DFT results

Within r²SCAN+rVV10, the band of the bend of OH bonded to Si (mixed with the C-C stretch of CH3 bonded to C; the lower in wavenumber of 2 such; 2 modes per cell) at the reacting site after the step O-SiMe3* + SiH2(NEt2)2 → O-SiH2(NEt2)* + SiMe3(NEt2) (earlier: SiMe3(NMe2) binds at O-H and loses NMe2 as HNMe2) on Q³ α-cristobalite SiO₂(101) surface (4.9 SiOH nm⁻²) (1.6 nm² cell) (remark: such values missed their lab check in r2SCAN+rVV10; the product may have lower forms) is found to have a lowest harmonic frequency in the band of 1025 cm-1, a highest harmonic frequency in the band of 1034 cm-1, a harmonic wavenumber for polarization perpendicular to the surface of 1033 cm-1 and a harmonic wavenumber ν̃ probed by an in-plane electric field of 1027 cm-1.